Simulation summary

When a neutral H interstitial in zinc-blende InAs (space group F-43m) (32-atom cell, As-rich) is calculated with LDA (remark: doubtful: it includes the strain energy of another functional's geometry), the defect formation energy is 0.75 eV.
When a neutral Zn monovacancy in orthorhombic ScZnCrO4 (space group Imma, no. 74) (28-atom supercell, referenced to the pure elements) is calculated with HSE06 (remark: doubtful: it includes the strain energy of another functional's geometry), the defect formation energy is 6.33 eV.
When a neutral Pt-on-Sn antisite (6-fold site) in Pt2AgSn4 (space group R-3m) (28-atom cell, from the pure elements) is calculated with PBEsol, the defect formation energy is 1.22 eV.
We ran r2SCAN on a neutral Ti-on-Si antisite in TiCoSi (space group P4/nmm) (24-atom cell, from the pure elements) and found that its defect formation energy is 3.04 eV.
When a neutral K monovacancy in rhombohedral KInH (space group R-3m, no. 166) (24-atom supercell, referenced to the pure elements) is calculated with LAK (remark: doubtful: it includes the strain energy of another functional's geometry), the defect formation energy is 0.81 eV.
We ran r2SCAN on a neutral Si vacancy (4-fold site) in HfTiNi2Si2 (space group R3m) (24-atom cell, from the pure elements) and found that its defect formation energy is 4.68 eV.
When a neutral Nb monovacancy in tetragonal Ti2NbSi2 (space group P4/mbm, no. 127) (30-atom supercell, referenced to the pure elements) is calculated with SevenNet-0 (machine-learned potential), the defect formation energy is 2.31 eV.
We ran r2SCAN on a neutral N monovacancy in trigonal Hf6NS (space group P-31c, no. 163) (32-atom supercell, referenced to the pure elements) (remark: doubtful) and found that its defect formation energy is 3.94 eV.
When a neutral P antisite on the Al site (site 3 of 3) in monoclinic InAl3P3As (space group Cm, no. 8) (48-atom supercell, referenced to the pure elements) is calculated with OFR2 (remark: doubtful: it includes the strain energy of another functional's geometry), the defect formation energy is 3.02 eV.
When a neutral Nb antisite on the Ti site (site 1 of 3) in rhombohedral ZrTi3NbN5 (space group R3m, no. 160) (40-atom supercell, referenced to the pure elements) is calculated with r2SCAN (remark: doubtful: the cells may differ in a second way, such as a distortion that only some of them made, so their differences needn't come from the stated change), the defect formation energy is 1.47 eV.
We ran r²SCAN+D3(BJ) on a neutral Sr antisite on the Cs site in tetragonal CsSrF3 (space group P4/mbm, no. 127) (40-atom supercell, referenced to the pure elements) (remark: doubtful: it includes the strain energy of another functional's geometry) and found that its defect formation energy is 1.25 eV.
We ran r²SCAN+D3(BJ) on a neutral Li antisite on the Zn site (3-fold site) in triclinic LiZnBO3 (space group P-1, no. 2) (48-atom supercell, referenced to the pure elements) and found that its defect formation energy is 0.79 eV.
We ran r²SCAN+SOC on a neutral Pt antisite on the Ir site in tetragonal BaIrPtGa2 (space group P4/nmm, no. 129) (30-atom supercell, referenced to the pure elements) (remark: doubtful: it includes the strain energy of another functional's geometry) and found that its defect formation energy is -0.80 eV.
When a neutral W antisite on the vanadium site in rhombohedral Nb2VWC3 (space group R3m, no. 160) (28-atom supercell, referenced to the pure elements) is calculated with N12 (remark: doubtful: it includes the strain energy of another functional's geometry), the defect formation energy is 0.25 eV.
When a neutral Si monovacancy (12-fold site) in monoclinic TiCo6Si5 (space group P2/m, no. 10) (48-atom supercell, referenced to the pure elements) is calculated with PET-OMat-S (machine-learned potential), the defect formation energy is 0.66 eV.
We ran LDA on neutral interstitial Zr in orthorhombic TlCuZrSe3 (space group Cmcm, no. 63) (36-atom supercell, referenced to the pure elements) (remark: doubtful: it includes the strain energy of another functional's geometry) and found that its defect formation energy is 0.35 eV.
We ran PBEsol on a neutral N interstitial in orthorhombic Y5Rh2Pd (space group Fmmm, no. 69) (32-atom supercell, referenced to the pure elements) (remark: doubtful: it relaxed to a cell whose proportions differ from the given one's by over 8%) and found that its defect formation energy is -2.65 eV.
When a neutral Au monovacancy (14-fold site) in monoclinic BaAu8Cu4 (space group C2/m, no. 12) (26-atom supercell, referenced to the pure elements) is calculated with PBEsol, the defect formation energy is 0.69 eV.
When neutral interstitial Ti in hexagonal ZrTiCSe (space group P6_3mc, no. 186) (32-atom supercell, referenced to the pure elements) is calculated with r²SCAN+SOC, the defect formation energy is 4.43 eV.
When a neutral Ge monovacancy (site 3 of 3) in tetragonal La2Ir3RhGe4 (space group P-4m2, no. 115) (30-atom supercell, referenced to the pure elements) is calculated with PBEsol, the defect formation energy is 3.71 eV.
When a neutral Te monovacancy (site 2 of 2) in rhombohedral Y8GaSb3Te4 (space group R-3m, no. 166) (32-atom supercell, referenced to the pure elements) is calculated with PET-MAD-S 1.6 (machine-learned potential), the defect formation energy is 4.27 eV.
When neutral interstitial Zr in tetragonal ZrIrIn5 (space group P4/mmm, no. 123) (28-atom supercell, referenced to the pure elements) is calculated with vdW-DF-C09 (remark: doubtful: it includes the strain energy of another functional's geometry), the defect formation energy is 0.79 eV.
When a neutral Y antisite on the Ru site in tetragonal YRuSi (space group P4/nmm, no. 129) (24-atom supercell, referenced to the pure elements) is calculated with r2SCAN, the defect formation energy is 3.08 eV.
We ran rev-vdW-DF2 on a neutral Hg monovacancy (site 2 of 2) in trigonal Hg2Zn4S5Se (space group P3m1, no. 156) (36-atom supercell, referenced to the pure elements) (remark: doubtful: it includes the strain energy of another functional's geometry) and found that its defect formation energy is 1.83 eV.